rev-vdW-DF2 run on beta-tin nitride(0001) slab, t_film = 3.4 Å finished: electron affinity = 5.14 eV
HSE06@PBE run on SrPbF4 (space group R-3m), (11-20) surface, 4.1 Å film finished: electron affinity = 1.15 eV
PBE0@PBE run on monoclinic SnPb2Mg3Se6(010) slab (space group C2/m), t_film = 18.5 Å finished: electron affinity = 3.13 eV
HSE06@PBE run on alpha-PtO2 (space group P-3m1), sheet, 2 layers finished: electron affinity = 5.00 eV
PW91 run on antifluorite magnesium germanide(111) slab, t_film = 11.0 Å finished: electron affinity = 2.76 eV
GGA-PBEsol run on monoclinic magnesium metagermanate(100) slab (space group C2/m), t_film = 10.7 Å finished: electron affinity = 4.58 eV
r2SCAN+rVV10 run on tetragonal barium peroxide(001) slab, t_film = 3.4 Å finished: electron affinity = 1.36 eV
GGA-PBE run on trigonal tin dioxide(0001) slab (space group P3121), t_film = 12.5 Å finished: electron affinity = 6.12 eV; vs expt.: SnO2 (P42/mnm): electron affinity = 4.5 eV
r2SCAN+D4 run on rhombohedral Sb2Se2Te (space group R3m), sheet, 2L (remark: doubtful) finished: electron affinity = 4.14 eV
r2SCAN+D3(BJ) run on Mo4SSe7 (space group Cm), sheet, 2 layers (remark: doubtful) finished: electron affinity = 3.96 eV
GGA-PBEsol run on monoclinic Pb3S2Se(100) slab (space group C2/m), t_film = 19.3 Å finished: electron affinity = 3.97 eV
GGA-PBEsol run on trigonal ordered CdSe0.5Te0.5(11-20) slab (space group P3m1), t_film = 8.9 Å finished: electron affinity = 4.07 eV
GGA-PBEsol run on rhombohedral ordered AlP0.5As0.5(11-20) slab (space group R3m), t_film = 5.9 Å finished: electron affinity = 5.20 eV
PBE0@PBE run on rhombohedral Li4PCl(11-20) slab (space group R-3m), t_film = 4.2 Å finished: electron affinity = 1.67 eV
LAK run on zinc blende Si0.5Ge0.5(110) slab, 9.8 Å film with H-terminated surfaces finished: electron affinity = 3.10 eV
GGA-PBE run on rhombohedral MgScAlO4(11-20) slab (space group R3m), t_film = 4.9 Å finished: electron affinity = 2.13 eV
PBE+D3 run on rhombohedral aluminum hydride(11-20) slab (space group R-3c), t_film = 6.7 Å finished: electron affinity = 4.23 eV
GGA-PBEsol run on ordered Cd0.5Hg0.5S, (11-20) film, approximately 8 Å thick finished: electron affinity = 4.55 eV
LDA run on LiCaGaAs2 (space group P3m1), (11-20) surface, 6.2 Å film finished: electron affinity = 3.90 eV
GGA-PBEsol run on orthorhombic Al2GaAs3(010) slab (space group Imm2), t_film = 6.1 Å finished: electron affinity = 4.88 eV
LDA run on orthorhombic Ga3PBi2(100) slab (space group Imm2), t_film = 4.2 Å finished: electron affinity = 3.93 eV
GGA-PBEsol run on CaF2 (space group Fm-3m), (111) surface, 12.5 Å film finished: electron affinity = 1.29 eV
GGA-PBE run on thortveitite-type Cd2As2O7 (space group C2/m), (110) surface, 10.9 Å film finished: electron affinity = 5.20 eV
PBE+D3(BJ) run on LiCl (space group P63mc), (10-10) surface, 6.8 Å film finished: electron affinity = 1.85 eV
PBE+D3(BJ) run on trigonal ordered AlSe0.5S0.5 (space group P-3m1), sheet, 2L finished: electron affinity = 4.16 eV
HSE06@PBE run on trigonal Cs5RbCl6(10-10) slab (space group P-3m1), t_film = 4.2 Å finished: electron affinity = 1.14 eV
GGA-PBEsol run on orthorhombic ordered Sn0.5Si0.5O2(100) slab (space group Pmn21), t_film = 7.4 Å finished: electron affinity = 5.91 eV
LDA run on monoclinic ordered MoS1.5Se0.5 (space group P2/m), sheet, number of layers: 1 (remark: doubtful) finished: electron affinity = 3.91 eV
GGA-PBEsol run on monoclinic Ga2AlPAs2(010) slab (space group Cm), t_film = 4.0 Å finished: electron affinity = 3.77 eV
WC run on Ge4S2SeTe, sheet (remark: doubtful) finished: electron affinity = 3.42 eV
LDA run on CdZn2SSe2 (space group Cm), (010) surface, 8.1 Å film finished: electron affinity = 4.41 eV
r²SCAN run on In2SeS (space group Pmn21), (100) surface, 8.2 Å film finished: electron affinity = 4.32 eV